First-principles data

## gas-phase reaction Ti(vinyl)(OMe)3 → Ti(OMe)3 + vinyl
ωB97M(2)//PBE0-D3(BJ) results
remark: not checked against measurements
bond dissociation enthalpy at 298 K: 276.1 kJ/mol

## amorphous Al2O3 film surface with an areal OH density of 7.2/nm², reaction C8H17S* → C8H16 + SH* at a full inhibitor layer of 1-octanethiol (bound by OctSH + OH* → C8H17S* + H2O; 4.5 per nm²), cell footprint 1.11 nm²
optB88-vdW//r²SCAN+rVV10 results
remark: r2SCAN+rVV10 missed its lab check on layers' densities and losses; one patch of a glass that a learned potential made; the slab has a lower form
activation barrier: 2.17 eV
reaction energy (to the adsorbed products): 0.86 eV
reaction energy (to the separated products): 1.72 eV
desorption energy of the gaseous product: 0.86 eV

## (0001)-oriented β-Si3N4 covered by NH2 and NH species at respective areal densities of 6.0 and 6.0 per nm², etch step (*N)2(*NH)Si(OH) + HF(g) → (*N)2(*NH)SiF + H2O(g) (HF replacing OH), computational cell spanning 1.50 nm² in the surface plane
HSE06-D3(BJ)//r²SCAN+rVV10 with a CCSD(T) cluster correction results
remark: r2SCAN+rVV10 missed its lab check on barriers
activation barrier (from the adsorbed state): 1.75 eV
transition-state energy (relative to the separated reactants): 1.13 eV
reverse barrier (from the adsorbed products): 1.82 eV

## clean Si(111)-2×2 with adatoms, reaction BH3(g) → BH2* + H* (dissociative adsorption; BH2 goes to the Si rest atom and H to the Si adatom) at an adatom and the nearest rest atom (bare Si and bare Si), 1.54 nm² cell
HSE06-D3(BJ)//r²SCAN+rVV10 results
remark: not checked against measurements
adsorption energy before reaction (negative if bound): -1.61 eV
reaction energy (from the separated reactants to the product): -1.81 eV

## gas-phase abstraction Pt(CH3)2(cod) + CH3 → Pt(cyclo[CH2CH2CHCHCH2CHCHCH])(CH3)2 + CH4, cod: 1,5-cyclooctadiene
ωB97M-V//ωB97X-D3(BJ) results
Eckart tunneling factor at the highest transition state (100 °C): 5.8
Eckart tunneling factor at the highest transition state (200 °C): 2.8
Eckart tunneling factor at the highest transition state (300 °C): 2
Eckart tunneling factor at the highest transition state (400 °C): 1.7

## a single Zn adatom on two layers of pseudomorphic Zn on Cu(111)
DFT (PBEsol) results
remark: the same calculation in r2SCAN+rVV10 missed its lab check on metal adatoms; the added element's arrangement is assumed
adsorption energy from the free atom (negative if bound): -0.370 eV

## amorphous InZnO_x (In/Zn = 2/1), In atom (with a share of the trapped electrons; neighbours O at 2.09, 2.20 and 2.33 Å; nearest metal In at 3.11 Å; 2.05 Å from the defect) at an O vacancy holding one H (charge -1; as H on metal; the missing O was bonded to 3 In; nearest metals In at 2.0 Å, In at 2.0 Å, In at 2.2 Å, In at 3.3 Å and In at 3.8 Å)
LAK ΔSCF on r²SCAN geometries results
remark: not checked against measurements; a learned potential made the glass; the structure isn't a minimum in HSE06; it may ionize in a larger cell; metals trap two of the electrons, and in HSE06 such forms are almost never as stable as charge +1; includes a lasting rearrangement of the glass; without the cell's charged background, about 0.2 eV higher per unit of positive charge
core-level In 3d binding-energy shift (relative to its element's mean in the defect-free film): -0.40 eV

## pristine (110) facet of W, ordered monolayer of the phosphonic acid C2H7O3P (R-PO(OH)2 → RPO3H* + ½ H2, R = ethyl), areal density 4.72 nm⁻², 1-molecule supercell
rev-vdW-DF2 results
remark: not checked against measurements
reaction energy per molecule (from the uncoated surface and the gas, negative if favourable): -2.94 eV
reaction energy per area (from the uncoated surface and the gas, negative if favourable): -13.9 eV/nm²
work function of the uncoated surface: 5.10 eV